First-principles data

We ran DFT (r2SCAN) on tetragonal Cd2SiTe4 (space group I-4, #82) and found that its D_calc is 5.46 g/cm3, its E_compound − E_competing phases is 12 meV/atom and its cohesive energy per atom is 2.63 eV per atom.

We ran hybrid DFT (HSE06) on wurtzite indium nitride and found that its calculated electronic band gap is 0.7 eV. Experiment gives it a band gap of 0.7 eV (approximate).

When orthorhombic TiDyKO4 (space group Pbcm, #57) is calculated with DFT (r2SCAN), the cell volume per atom is 13 Å³/atom.

When rhombohedral AlZnAsSe (space group R3m, #160) is calculated with hybrid DFT (HSE06), the calculated Eg^dir is 2.36 eV, the D_calc is 4.44 g/cm3 and the E_compound − E_competing phases is 4 meV/atom.